First-principles data

B3LYP-D4/C-PCM predicts that the first transition state in water for Si-N bond scission in the SiN cluster model Si(NH2)2(OH)-NH2 by HF in combination with H3PO4 (3 further explicit waters, etchant at 1 mol/L, its parts already together, associative path; at this point: Si-F forms and H transfer) has a Si-N bond distance (bond to the leaving group) of 1.697 Å, an absolute value of the imaginary frequency of 151 cm^-1, a r(Si–F, forming) of 2.437 Å and an angle of the bond being formed to the leaving-group bond of 81 °.
rev-vdW-DF2 gives the band of the bend of OH bonded to Sn (one mode per cell) at the reacting site after the step O-SnMe3* + H2O → O-SnMe2(OH)* + CH4 (earlier: SnMe4 binds at O-H and loses Me as CH4) on amorphous InGaZnO4 with 6.9 OH per nm² (1.2 nm² cell) (remark: such values missed their lab check in r2SCAN+rVV10; one small patch, and a learned potential made the glass; the product may have lower forms) a harmonic wavenumber of 1114 cm^-1.
HSE06 on r²SCAN geometries predicts that Si_P substitutional defect in the P core of a pure-edge Lomer dislocation in gallium phosphide in F-43m, #216 (Burgers vector 1/2⟨110⟩, line along ⟨110⟩, glide plane (001), core structure: 5/7 ring, one defect per 15.4 Å of line) (remark: the same calculation in r2SCAN missed its lab check in Si; includes the potential of a charged line, which depends on the cell; the crystal between the cell's cores is strongly sheared) has a defect–dislocation interaction energy, attraction counted as positive, Fermi energy 0.37 eV above the valence band edge of 1.01 eV and a defect–dislocation interaction energy, attraction counted as positive, Fermi energy 1.59 eV above the valence band edge of 1.01 eV.
LC-ωPBE-D3(BJ)/SMD//B3LYP-D4 predicts that the aqueous TaO(OH)2-OTaO(OH)2 + HF reaction (Ta–O cleavage, Ta2O5 cluster model) (no further explicit waters, etchant at 1 mol/L, a path on which the metal first binds the new group) (remark: this method missed its lab check; includes the metal's uptake of water; the metal may hold too few waters; forms with a further bridge, which can be much lower, were left out) has a ΔG_RC relative to isolated reactants (T = 25 °C) of -8.2 kJ/mol, a ΔG at 25 °C from the separated reactants to the first transition state (Ta–F bond formation with hydrogen transfer) of -0.2 kJ/mol, a Gibbs free energy change from the separated reactants to the bond-intact intermediate bearing a new non-water ligand on the metal center at 25 °C of -70.0 kJ/mol, a Gibbs free energy of TS2 (Ta–O bond cleavage) relative to the separated reactants at 25 °C of 2.3 kJ/mol and a Gibbs free energy of the product complex relative to the separated reactants at 25 °C of -14.3 kJ/mol.